Calculated properties

With MACE-MPA-0 (machine-learned potential), we obtain for YFe<sub>2</sub>CoH<sub>6</sub> (Amm2, #38) (remark: doubtful: it relaxed to a cell whose proportions differ from the given one's by over 8%) a cell volume per atom of 8.0 A^3/atom.